formula & space group & functional & electronic DOS in a window of about ±0.4 eV centered on the Fermi energy [states/eV per atom] \\
\hline
LaRuIrAsP & C222 & LDA & 0.523 \\